[PET-OMAD-S (machine-learned potential)] PMCA CZTS, -3.6% biaxial strain parallel to (001), zero out-of-plane strain: E(ε) − E(0) = 28.45 meV atom⁻¹, average in-plane stress (σxx + σyy)/2 (tensile > 0) = -7.116 GPa
[MS-PBEl] Ta2Pd (space group I4/mcm), on the lattice of Ta2Ni: calculated band gap = 0.00 eV
[DFT (PBEsol)] WRu2In (space group P4/mmm, no. 123): density of states within about 0.2 eV of the Fermi energy = 0.806 states/eV per atom, Fermi velocity averaged over the Fermi surface = 4.673 10⁵ m/s, polycrystalline shear modulus in the Voigt-Reuss-Hill approximation = 85.51 GPa, Young's modulus (Voigt–Reuss–Hill average) = 226.7 GPa, elastic stiffness constant C11 = 343.2 GPa, elastic stiffness constant C12 = 122.7 GPa
[DFT (PBEsol)] RuIrGa2 (space group Fm-3m, no. 225): density of states within about 0.2 eV of the Fermi energy = 0.346 states/eV per atom, direction-averaged ωp = 6.623 eV, orientation-averaged ρλ product = 10.52 10⁻¹⁶ Ω m²
[MACE-MPA-0 (machine-learned potential)] YScSbAsO8 (space group I-4m2): elastic stiffness constant C44 = 56.37 GPa, maximum zone-centre phonon frequency ω_max of the modelled cell = 862.3 cm^-1, enthalpy of mixing ΔH_mix from the I-4m2 end members YScAs2O8 and YScSb2O8 = -7.577 meV atom⁻¹, isotropic Poisson ratio (VRH) = 0.324, vL (polycrystal) = 6.762 km s⁻¹, vt (polycrystal) = 3.447 km s⁻¹
[DFT (r2SCAN)] La2Ag2O5 (space group C2/m), -3% biaxial strain in the (100) plane: longest center-to-vertex distance in the La coordination polyhedron = 2.746 Å, εzz (z normal to the (100) plane) = 2.905 %
[SevenNet-0 (machine-learned potential)] RbK2ReO4 (space group I-4, no. 82), +1.6% (001) biaxial strain: lowest optical-branch frequency at the BZ center (negative for an imaginary mode) = 63.13 cm^-1
[LAK] NaCuAl2O4 (space group R-3m, no. 166), m/n superlattice, m = 1, n = 1: electron effective mass = 0.67 m_e
[r2SCAN+SOC] CaYTiPt2 (space group I-4m2, no. 119): density of states within about 0.2 eV of the Fermi energy = 0.781 states/eV per atom
[SevenNet-0 (machine-learned potential)] Li3AgSi2O6 (space group P21): average volume per atom = 11.4 Å³/atom
[hybrid DFT (HSE06)] ZnSn5 (space group Cmmm, no. 65): formation energy = 0.18 eV per atom
[HSE06+D3] LaH2Br (space group R-3m, no. 166): calculated band gap = 3.21 eV
[hybrid DFT (HSE06)] CoNiAg4 (space group P4/mmm, no. 123) (remark: doubtful): formation energy = 0.12 eV per atom
[hybrid DFT (HSE06)] LiBaP (space group P4/nmm, no. 129), lattice parameters set to LiBaAs values: mean nearest-neighbour (NN) spacing = 2.918 Å, ⟨d⟩ from the P site to its 4 NNs = 2.754 Å
[DFT (PBEsol)] wurtzite CdSe (space group P63mc), -1.5% biaxial strain in the (11-20) plane, other dimensions held: calculated minimum vertical band gap = 0.589 eV [experimental value: unstrained CdSe (α, P63mc): band gap = 1.74 eV (298 K)]
[PET-OMAD-S (machine-learned potential)] CaSn2S3 (space group I4/mmm, no. 139): K0 = 58 GPa
[BLYP] Al5P3NSb (space group R3m, no. 160): formation energy = -0.61 eV per atom
[Stillinger-Weber (force field)] CdZnSeTe (space group I212121), at 8 GPa: average volume per atom = 25.1 Å³/atom
[DFT (r2SCAN)] MgCd2HgSe4 (space group I-42m, no. 121), +2.4% (001) biaxial strain (remark: without LO-TO splitting): highest phonon wavenumber at q = 0 (without LO–TO splitting) = 268 cm^-1
[DFT (r2SCAN)] Ba2TiOS3 (space group Immm, no. 71): harmonic average of the effective mass of holes over crystal directions = 0.639 m_e
[DFT (r2SCAN)] AgPt (space group P4/mmm), 3 + 3 superlattice: density of states within about 0.4 eV of the Fermi energy = 0.776 states/eV per atom, direction-averaged ωp = 5.962 eV, unscreened plasma energy in the basal plane = 6.612 eV, c-axis Drude plasma frequency = 4.382 eV, orientation-averaged ρλ product = 8.495 10⁻¹⁶ Ω m², basal-plane ρλ = 6.862 10⁻¹⁶ Ω m²
[DFT (PBEsol)] CoSb2-type iridium pernitride, +2.4% strain applied along the [010] axis: calculated minimum vertical band gap = 1.051 eV
[DFT (r2SCAN)] WTi2MoC4 (space group R3m): D_calc = 8.600 g cm⁻³, mean nearest-neighbour (NN) spacing = 2.162 Å, lattice parameter a = 3.056 Å, length of lattice vector c = 30.33 Å, ⟨d⟩ from the Mo site to its 6 NNs = 2.186 Å
[SG4] Cd2GeSiAs4 (space group I-4), at 6 GPa (remark: without LO-TO splitting): highest phonon wavenumber at q = 0 (without LO–TO splitting) = 419 cm^-1